With r²SCAN with semicore states, we obtain for an O atom (bonded to 4 Zn at 1.95 to 2.02 Å) in InGaZnO4 (amorphous, quench rate = 270 K/ps) (defect-free, melt-quenched sample 3) (remark: such values missed their lab check; a learned potential made the glass) a C_Q (e²qQ/h) of ¹⁷O of 2.20 MHz.